r²SCAN+rVV10 predicts that the reaction O-ZrCl(OH)2* + H2O → O-Zr(OH)3* + HCl (co-reactant's ligand exchange; following O-H* + ZrCl4 → O-ZrCl3* + HCl and then O-ZrCl3* + H2O → O-ZrCl2(OH)* + HCl and then O-ZrCl2(OH)* + H2O → O-ZrCl(OH)2* + HCl; the grafted Zr is bonded to one O and one OH of the surface) on α-cristobalite SiO2(101) with 4.9 single silanols per nm² (1.63 nm² cell) (remark: the saddle may be that of another motion; charges from the smooth valence density) has a Bader partial charge q of the Zr reaction center in the transition state of 2.67 e, a Bader partial charge q of the Cl reaction center in the transition state of -0.48 e, a Bader partial charge q of the O reaction center in the transition state of -1.31 e and a Bader partial charge q of the H reaction center in the transition state of 0.42 e.